Calculated properties

| Crystal | System | Theory | on-site IFC along the stiffest principal axis (rest of the lattice fixed) [eV/Å²] | Middle eigenvalue of the on-site force-constant matrix with all other atoms held fixed [eV/Å²] | Minimum principal value of the onsite force-constant tensor Φii (all other atoms clamped) [eV/Å²] |
|---|---|---|---|---|---|
| cubic diamond (C) | complex of substitutional sulfur and substitutional oxygen, charge +1, Cs symmetry, atom: the defect's O, with 2 C as neighbours | r²SCAN | 50.9 | 31.9 | 17.9 |